Compound	Space group	Functional	Calculated lowest direct bandgap [eV]	Direction-averaged hole mass m_h (harmonic mean) [m_0]
AgAu3Li4O4	C2/m, monoclinic	HSE	1.894	0.354